First-principles data

| Compound | Space group | Functional | Remark | Energy of formation [eV per atom] |
|---|---|---|---|---|
| LiIrF6 | R-3 | DFT-PBEsol | - | -1.88 |
| MoSeTe | R3m | DFT (r2SCAN) | doubtful: it includes the strain energy of another functional's geometry | -0.49 |
| AuScGa2 | Fm-3m | DFT-PBE | - | -0.40 |
| Sc3InAlN5 | Cm | SevenNet-l3i5+D3(BJ) (machine-learned potential) | - | -1.45 |